{"formula": "TiO(IO3)2", "sg": "Cmc21", "xc": "r²SCAN and r²SCAN+rVV10", "n (E ∥ a)": 1.985, "refractive index for polarisation parallel to the b-axis": 2.127, "refractive index nc (E ∥ c)": 2.296}
{"formula": "monoclinic Sr2TiO4 (strontium orthotitanate)", "sg": "No. 14", "case": "hole carriers", "xc": "r²SCAN + SOC", "remark": "The holes are so heavy that they may hop rather than move in bands, which the calculation assumes", "thermopower at 300 K for a doping level of 1e+18 cm⁻³ [μV/K]": 710, "thermopower at 300 K for a doping level of 1e+19 cm⁻³ [μV/K]": 512, "thermopower at 300 K for a doping level of 1e+20 cm⁻³ [μV/K]": 315, "thermopower at 300 K for a doping level of 1e+21 cm⁻³ [μV/K]": 131}
{"formula": "tetragonal Ba3Sc2S6", "sg": "No. 139", "xc": "r²SCAN+rVV10", "first moment of the normalized barium partial phonon density of states [cm⁻¹]": 81, "first moment of the normalized scandium partial phonon density of states [cm⁻¹]": 242, "first moment of the normalized sulfur partial phonon density of states [cm⁻¹]": 203}
{"formula": "brownmillerite Sr2Fe2O5", "sg": "No. 46", "xc": "r²SCAN+U and HSE06", "maximum e33 over all directions [C/m2]": 0.56, "maximum longitudinal piezoelectric coefficient d33* [pC/N]": 4.6, "highest shear-mode piezoelectric charge coefficient [pC/N]": 8.9, "magnitude of the hydrostatic piezoelectric coefficient dh [pC/N]": 1.0, "maximum g33 over all directions [mV m/N]": 24.0, "largest electromechanical coupling k_t² [%]": 0.8}
{"formula": "Cu3Au-type MnPt3", "case": "T = 600 K", "xc": "r2SCAN", "cubic anharmonicity of the forces at classical thermal amplitudes as a percentage of the harmonic term": 22, "percent 4-phonon contribution to τ⁻¹ of heat-carrying phonons": 11, "off-diagonal contribution to lattice thermal conductivity in percent": 4}
{"formula": "tetragonal Rb3MgH5", "sg": "No. 140", "case": "hole carriers", "xc": "HSE06 + SOC", "max. power factor/τ (T = 300 K) [×10¹⁰ W/(m K² s)]": 4.2, "max. power factor/τ (T = 600 K) [×10¹⁰ W/(m K² s)]": 10, "max. power factor/τ (T = 900 K) [×10¹⁰ W/(m K² s)]": 14}
{"formula": "monoclinic FeAsTe", "sg": "No. 14", "case": "T = 300 K", "xc": "r2SCAN", "Λ_median of heat-carrying phonons [nm]": 94, "median phonon group velocity (heat-carrying modes) [km s⁻¹]": 3.0, "median relaxation time of heat-carrying phonons [ps]": 29}
{"formula": "tetragonal Ag2MnSnTe4", "sg": "No. 121", "xc": "r²SCAN+rVV10", "E_f [eV per atom]": -0.2}